Compound  Method  Minimum bond length from adsorbed-species carbon to surface scandium [Å]  Minimum bond length from adsorbed-species oxygen to surface scandium [Å]  d_C–H of the adsorbed species [Å]  d_C–O of the adsorbed species [Å]  d_O–H of the adsorbed species [Å]
CH2OH adsorbed on Sc/Si-terminated ScSi(010) (axes c < a < b)  rev-vdW-DF2  2.35  2.16  1.11  1.50  0.97